We ran LDA on ordered GaSb0.75As0.25 (#215) (remark: doubtful: it includes the strain energy of another functional's geometry) and found that its ΔH_mix relative to GaSb (F-43m) and GaAs (F-43m) is 20.23 meV/atom.